Q: What does transition-state theory on ωB97M-V//r2SCAN+rVV10 with a CCSD(T) cluster correction give for the reaction O-SiH3* + N2O → O-SiH2(OH)* + N2 (oxidant's insertion; following O-H* + SiH3(NiPr2) → O-SiH3* + HNiPr2; the grafted Si is bonded to one O of the surface) on low-cristobalite SiO2(101) with 4.9 single silanol groups per square nanometre (1.63 nm² surface cell) (remark: not checked against measurements)?
A: The log10 of the surface reaction rate constant in s⁻¹, starting from the adsorbed state, at 300 °C is -5.7 and the log10 of the surface reaction rate constant in s⁻¹, starting from the adsorbed state, at 400 °C is -3.0.